According to HSE06 hybrid DFT, a (001)-oriented film of GaNiO3 (about 9 Å thick ({0001} on the underlying hexagonal axes), with Al for the outermost Ga) has an E_vac − E_CBM of 5.50 eV.
At the r2SCAN meta-GGA level, a (11-20)-oriented film of AlGaZn2Zr2 (about 8 Å thick, with Mg for the outermost Al) shows an electron work function of 4.31 eV.
At the vdW-DF2 level, the P(N) defect in TiZnN2 [I-42d] (1 in 16) shows a theoretical largest energy gap near the Fermi level of 1.308 eV and a theoretical occupied-unoccupied gap of 1.308 eV.
According to HSE06 hybrid DFT, the Ge(Al) defect (site 1 of 2) in ordered Sc0.5Al0.5N [P3m1] (1 in 8) (remark: doubtful) has a total spin moment per cell of 0.500 μ_B and a largest local magnetic moment (spin contribution) of 0.068 μ_B.
According to PBEsol0, S substituting for Se in BeAg2GeSe4 [I-4] (1 in 16) has a theoretical largest energy gap near the Fermi level of 2.296 eV and a theoretical occupied-unoccupied gap of 2.296 eV.
According to DFT (PBEsol), MoRuAl [I4mm] has a cell volume per atom of 14.0 Å^3/atom.
At the HSE06 hybrid DFT level, the Se(Te) defect (site 1 of 5) in HgPb7Te8 [Pmmm] (1 in 16) (remark: doubtful: it includes the strain energy of another functional's geometry) shows a ΔE_sub of -0.20 eV.
At the r2SCAN meta-GGA level, the As(Sn) defect in SnTlFe2O6 [R3] (1 in 4) shows a largest local magnetic moment (spin contribution) of 3.895 μ_B.
At the PET-OMat-S+D3(BJ) (machine-learned potential) level, Pt4TiZrHf2S16 [C2/m] (remark: doubtful: the cell and its end members may not have kept one structure) shows a mixing enthalpy with respect to P2/m HfZrPt2S8 and P2/m HfTiPt2S8 of -0.388 meV/atom.
According to HISS, the (10-10) surface of CaIn2Bi2 [P63/mmc] (8.0 Å film) has a theoretical band gap of 0.00 eV.
At the DFT-LDA level, the (001) surface of low-temperature orthorhombic NaCN [Pmmn] (14.6 Å film) shows an ionization energy of 7.20 eV.
According to N12, Ge substituting for Sb (7-fold site) in BaSbH [P1] (1 in 12) (remark: doubtful) has a total spin moment per cell of 0.497 μ_B and a largest local magnetic moment (spin contribution) of 0.097 μ_B.